First-principles data

Compound  Symmetry  Case  Method  Remark  net magnetization [μB per atom]
SrV2O5  Pmmn, No. 59  -  HSE  -  0.00
Pt3Ni3Cd2  Pmmm, No. 47  -  LDA  -  0.22
RhCo5Ni4  P3m1, No. 156  under biaxial strain of -2.25% in the (0001) plane, other dimensions fixed  MS-PBEl  -  1.19
VSnNbS6  R3, No. 146  -  rev-vdW-DF2  -  0.08
TaNb2MoCo8  P3m1, No. 156  -  HSE  -  1.61
CrAl3  I4/mmm, No. 139  -  HSE  not the ground state  0.67
Fe2PtB2  P4/mbm, No. 127  -  BLYP  -  0.80
RuCo2Pt5Ni2  P2/m, No. 10  -  HSE  -  1.04